monoclinic HfO2 in P21/c, Al on Hf's site next to a vacancy of O, charge 0, spin 1/2, on the O site with 3 Hf at a mean 2.08 Å, about C1 symmetry, nucleus: Hf with 6 O at 2.03 to 2.22 Å, with the most spin by r2SCAN on HSE06 geometries -> spin density integrated over the atom's Voronoi cell 0.322 electrons